Simulation summary

We ran r²SCAN on SrPt₂SnSi [P4/nmm, no. 129] and found that its interband imaginary permittivity ε″ at 0.5 eV is 44, its interband imaginary permittivity ε″ at 0.75 eV is 38, its interband imaginary permittivity ε″ at 1 eV is 34, its interband imaginary permittivity ε″ at 1.25 eV is 35, its interband imaginary permittivity ε″ at 1.5 eV is 23 and its interband imaginary permittivity ε″ at 2 eV is 15. When NbRuRhSn [I-4m2] is calculated with r²SCAN, the interband imaginary permittivity ε″ at 0.5 eV is 45, the interband imaginary permittivity ε″ at 0.75 eV is 30, the interband imaginary permittivity ε″ at 1 eV is 21, the interband imaginary permittivity ε″ at 1.25 eV is 29, the interband imaginary permittivity ε″ at 1.5 eV is 26 and the interband imaginary permittivity ε″ at 2 eV is 28. When Pd₄Pt₅Al₄ [I4/m, no. 87] is calculated with r²SCAN, the interband imaginary permittivity ε″ at 0.5 eV is 59, the interband imaginary permittivity ε″ at 0.75 eV is 67, the interband imaginary permittivity ε″ at 1 eV is 40, the interband imaginary permittivity ε″ at 1.25 eV is 31, the interband imaginary permittivity ε″ at 1.5 eV is 31 and the interband imaginary permittivity ε″ at 2 eV is 20. We ran r²SCAN+rVV10 on Pt₂Bi₃Te [P-3m1, no. 164] and found that its interband imaginary permittivity ε″ at 3 eV is 12 and its interband imaginary permittivity ε″ at 5 eV is 5.6. We ran r²SCAN+rVV10 on NiCo2Se6 [C2/m] and found that its interband imaginary permittivity ε″ at 3 eV is 10 and its interband imaginary permittivity ε″ at 5 eV is 6.0. When Mg₂Ag₃Al [Cmmm, no. 65] is calculated with r²SCAN, the interband imaginary permittivity ε″ at 0.5 eV is 49, the interband imaginary permittivity ε″ at 0.75 eV is 19, the interband imaginary permittivity ε″ at 1 eV is 11, the interband imaginary permittivity ε″ at 1.25 eV is 11, the interband imaginary permittivity ε″ at 1.5 eV is 14 and the interband imaginary permittivity ε″ at 2 eV is 26. When Y₄Cu₃In [R-3m, no. 166] is calculated with r²SCAN, the interband imaginary permittivity ε″ at 3 eV is 11 and the interband imaginary permittivity ε″ at 5 eV is 7.2. We ran r²SCAN on Y2FeCoSi2 [P-4m2] and found that its interband imaginary permittivity ε″ at 3 eV is 8.7 and its interband imaginary permittivity ε″ at 5 eV is 8.7. When Nb₂VC₂ [C2/m, no. 12] is calculated with r²SCAN, the interband imaginary permittivity ε″ at 0.5 eV is 57, the interband imaginary permittivity ε″ at 0.75 eV is 38, the interband imaginary permittivity ε″ at 1 eV is 35, the interband imaginary permittivity ε″ at 1.25 eV is 32, the interband imaginary permittivity ε″ at 1.5 eV is 25 and the interband imaginary permittivity ε″ at 2 eV is 20. When LaNiRh [Imma] is calculated with r²SCAN, the interband imaginary permittivity ε″ at 3 eV is 22 and the interband imaginary permittivity ε″ at 5 eV is 9.1. We ran r²SCAN on BaNiGe [C2/m, no. 12] and found that its interband imaginary permittivity ε″ at 0.5 eV is 41, its interband imaginary permittivity ε″ at 0.75 eV is 28, its interband imaginary permittivity ε″ at 1 eV is 22, its interband imaginary permittivity ε″ at 1.25 eV is 13, its interband imaginary permittivity ε″ at 1.5 eV is 12 and its interband imaginary permittivity ε″ at 2 eV is 10. When Mg₆PdAg₅ [P2/m, no. 10] is calculated with r²SCAN, the interband imaginary permittivity ε″ at 0.5 eV is 29, the interband imaginary permittivity ε″ at 0.75 eV is 23, the interband imaginary permittivity ε″ at 1 eV is 7.6, the interband imaginary permittivity ε″ at 1.25 eV is 4.5, the interband imaginary permittivity ε″ at 1.5 eV is 5.0 and the interband imaginary permittivity ε″ at 2 eV is 10. When LiScPdIn [F-43m, no. 216] is calculated with r²SCAN, the interband imaginary permittivity ε″ at 0.5 eV is 12, the interband imaginary permittivity ε″ at 0.75 eV is 3.3, the interband imaginary permittivity ε″ at 1 eV is 2.0, the interband imaginary permittivity ε″ at 1.25 eV is 2.4, the interband imaginary permittivity ε″ at 1.5 eV is 7.6 and the interband imaginary permittivity ε″ at 2 eV is 18. When ordered Hf₀.₅Ti₀.₅As₀.₅P₀.₅ [P-3m1, no. 164] is calculated with r²SCAN, the interband imaginary permittivity ε″ at 3 eV is 13 and the interband imaginary permittivity ε″ at 5 eV is 9.0. When AuSnS2 [R-3m] is calculated with r²SCAN+rVV10, the interband imaginary permittivity ε″ at 0.5 eV is 0.00, the interband imaginary permittivity ε″ at 0.75 eV is 0.00, the interband imaginary permittivity ε″ at 1 eV is 0.00, the interband imaginary permittivity ε″ at 1.25 eV is 0.00, the interband imaginary permittivity ε″ at 1.5 eV is 0.02 and the interband imaginary permittivity ε″ at 2 eV is 5.5. We ran r²SCAN on Sc₄NiRh₂Zn [R-3m, no. 166] and found that its interband imaginary permittivity ε″ at 3 eV is 9.9 and its interband imaginary permittivity ε″ at 5 eV is 10. When LiCo₅S₈ [F-43m, no. 216] is calculated with r²SCAN, the interband imaginary permittivity ε″ at 3 eV is 10 and the interband imaginary permittivity ε″ at 5 eV is 4.9. When Hf4InSnC2 [P-6m2] is calculated with r²SCAN, the interband imaginary permittivity ε″ at 3 eV is 13 and the interband imaginary permittivity ε″ at 5 eV is 9.5. When RbPtPb₂ [Cmcm, no. 63] is calculated with r²SCAN, the interband imaginary permittivity ε″ at 0.5 eV is 27, the interband imaginary permittivity ε″ at 0.75 eV is 21, the interband imaginary permittivity ε″ at 1 eV is 16, the interband imaginary permittivity ε″ at 1.25 eV is 18, the interband imaginary permittivity ε″ at 1.5 eV is 15 and the interband imaginary permittivity ε″ at 2 eV is 15. We ran r²SCAN on TaRhB₂ [Pnma, no. 62] and found that its interband imaginary permittivity ε″ at 0.5 eV is 62, its interband imaginary permittivity ε″ at 0.75 eV is 57, its interband imaginary permittivity ε″ at 1 eV is 47, its interband imaginary permittivity ε″ at 1.25 eV is 32, its interband imaginary permittivity ε″ at 1.5 eV is 26 and its interband imaginary permittivity ε″ at 2 eV is 28. We ran r²SCAN on Ho₂Al₃Ge₄ [Cmce, no. 64] and found that its interband imaginary permittivity ε″ at 3 eV is 24 and its interband imaginary permittivity ε″ at 5 eV is 8.2. We ran r²SCAN on Hf₄Ag₃Au [P4mm, no. 99] and found that its interband imaginary permittivity ε″ at 0.5 eV is 9.3, its interband imaginary permittivity ε″ at 0.75 eV is 6.4, its interband imaginary permittivity ε″ at 1 eV is 12, its interband imaginary permittivity ε″ at 1.25 eV is 18, its interband imaginary permittivity ε″ at 1.5 eV is 25 and its interband imaginary permittivity ε″ at 2 eV is 21. When Pt₂Zn [P2/m, no. 10] is calculated with r²SCAN, the interband imaginary permittivity ε″ at 0.5 eV is 79, the interband imaginary permittivity ε″ at 0.75 eV is 44, the interband imaginary permittivity ε″ at 1 eV is 33, the interband imaginary permittivity ε″ at 1.25 eV is 25, the interband imaginary permittivity ε″ at 1.5 eV is 23 and the interband imaginary permittivity ε″ at 2 eV is 19. When LaPt₂Ge₂ [P4/nmm, no. 129] is calculated with r²SCAN, the interband imaginary permittivity ε″ at 3 eV is 8.1 and the interband imaginary permittivity ε″ at 5 eV is 8.5. We ran r²SCAN on LiBaPd₂Ge₂ [P-3m1, no. 164] and found that its interband imaginary permittivity ε″ at 0.5 eV is 13, its interband imaginary permittivity ε″ at 0.75 eV is 30, its interband imaginary permittivity ε″ at 1 eV is 29, its interband imaginary permittivity ε″ at 1.25 eV is 10, its interband imaginary permittivity ε″ at 1.5 eV is 8.9 and its interband imaginary permittivity ε″ at 2 eV is 16. When Nb₁₂WSn₃ [Pmmm, no. 47] is calculated with r²SCAN, the interband imaginary permittivity ε″ at 3 eV is 19 and the interband imaginary permittivity ε″ at 5 eV is 11. We ran r²SCAN on YAu₂GaAl [P4/nmm, no. 129] and found that its interband imaginary permittivity ε″ at 3 eV is 11 and its interband imaginary permittivity ε″ at 5 eV is 6.9. We ran r²SCAN on Zr₂Se₃ [C2/c, no. 15] and found that its interband imaginary permittivity ε″ at 0.5 eV is 9.5, its interband imaginary permittivity ε″ at 0.75 eV is 10, its interband imaginary permittivity ε″ at 1 eV is 20, its interband imaginary permittivity ε″ at 1.25 eV is 16, its interband imaginary permittivity ε″ at 1.5 eV is 8.8 and its interband imaginary permittivity ε″ at 2 eV is 3.7. We ran r²SCAN on PdRh₅Te₈ [F-43m, no. 216] and found that its interband imaginary permittivity ε″ at 3 eV is 14 and its interband imaginary permittivity ε″ at 5 eV is 4.3. We ran r²SCAN on EuOsRhSi2 [I-4m2] and found that its interband imaginary permittivity ε″ at 0.5 eV is 45, its interband imaginary permittivity ε″ at 0.75 eV is 35, its interband imaginary permittivity ε″ at 1 eV is 18, its interband imaginary permittivity ε″ at 1.25 eV is 15, its interband imaginary permittivity ε″ at 1.5 eV is 16 and its interband imaginary permittivity ε″ at 2 eV is 15. When Sc₁₂Cu₆Sn [Im-3, no. 204] is calculated with r²SCAN, the interband imaginary permittivity ε″ at 0.5 eV is 48, the interband imaginary permittivity ε″ at 0.75 eV is 56, the interband imaginary permittivity ε″ at 1 eV is 39, the interband imaginary permittivity ε″ at 1.25 eV is 27, the interband imaginary permittivity ε″ at 1.5 eV is 24 and the interband imaginary permittivity ε″ at 2 eV is 20. When CaAu₂P₄ [Fddd, no. 70] is calculated with r²SCAN, the interband imaginary permittivity ε″ at 3 eV is 10 and the interband imaginary permittivity ε″ at 5 eV is 12.